Calculated properties

* ordered SnS1.25Se0.75 [#160], -0.75% uniaxial strain parallel to [1-100]: PET-OMAD-S (machine-learned potential) volume 24.0 Å3/atom
* sodium silver chloride NaAgCl2 [#123]: PET-MAD-S 1.6 (machine-learned potential) volume 21.8 Å3/atom
* ordered PbSe0.5Te0.5 [#12], R-3m-ordered: GGA-PBE volume 33.0 Å3/atom
* hafnium zirconium niobium oxide Hf2ZrNbO8 [#25], +1% (001) biaxial strain: revPBE (remark: doubtful: the average over energy may be far from the value at the Fermi level itself, and can even change the other way) density of states N(E) averaged over approximately E_F ± 0.4 eV 0.252 states/eV per atom
* Li2PPbSb [#99]: GGA-PBE (remark: doubtful) density of states N(E) averaged over approximately E_F ± 0.2 eV 0.362 states/eV per atom
* ordered In0.5Ga0.5Te [#160]: PET-OMAD-S+D3(BJ) (machine-learned potential) min. optical phonon freq. at Γ (imag. as negative) 37.23 cm⁻¹
* potassium sodium nickel fluoride KNaNiF4 [#42]: r²SCAN total magnetic moment per atom 0.00 μB per atom
* manganese sulfide MnS2 [#227], +1.5% uniaxial strain parallel to [111]: GGA-PBEsol lattice parameter along the a axis 9.380 Å, mass per unit volume 3.833 g/cm3, mean nearest-neighbour distance 2.304 Å, min. Mn–1NN distance 2.301 Å, longest Mn bond length in the first coordination shell 2.310 Å, mean ε_trans -0.431 % [observed: unstrained MnS2 (Pa-3): density = 3.46 g/cm³]
* BiGeSbTe4 [#119]: WC theoretical band gap E_g 0.00 eV [observed: BiGeSbTe4 (trigonal, R-3m): band gap = 0.2 eV]
* La4Mn3FeSi4 [Pmm2], +1.5% biaxial strain in the (001) plane: LAK density of states N(E) averaged over approximately E_F ± 0.4 eV 0.797 states/eV per atom, spin polarization near the Fermi level -34.59 %, maximum local spin moment 3.190 μ_B
* Au4Br2ClN3 [#5], -3% uniaxial strain parallel to [100]: GGA-PBE density of states N(E) averaged over approximately E_F ± 0.2 eV 0.256 states/eV per atom, total energy per atom referenced to zero strain 2.716 meV per atom, applied uniaxial stress (σ > 0 for tension) -1.350 GPa
* yttrium niobium oxide YNbO4 [#52], keeping the BiNbO4 lattice: MACE-MPA-0 (machine-learned potential) highest zone-center phonon frequency of the computed cell 793.8 cm⁻¹
* potassium sodium copper arsenide K3Na3Cu6As4 [#8]: PBE+D3 (remark: doubtful: it includes the strain energy of another functional's geometry) formation energy per atom -0.27 eV atom⁻¹
* titanium oxide TiO2 [#62], strained +0.75% in shear between [100] and [010]: HSE03 theoretical band gap E_g 4.53 eV [observed: unstrained TiO2 (phase not stated): band gap = 3.05 eV (above 800 K)]
* molybdenum cobalt silicide MoCoSi [#216], -3% (001) biaxial strain: revPBE total magnetic moment per atom 0.23 μB per atom
* beta-Li3PO4 [Pmn21]: GGA-PBEsol min. optical phonon freq. at Γ (imag. as negative) 156.7 cm⁻¹, ε_∞ (isotropic average) 2.574, directionally averaged long-wavelength refractive index 1.604 [observed: refractive index = 1.567 (lithiophosphate, at 589 nm, greatest principal value)]